DFT results

With PET-OMAD-S (machine-learned potential), we obtain for tetragonal ordered Sn$_{0.5}$Si$_{0.5}$S$_{2}$ (I$\bar{4}$) an energy of mixing from SiS2 and SnS2 in the I-42d structure of -16.54 meV/atom.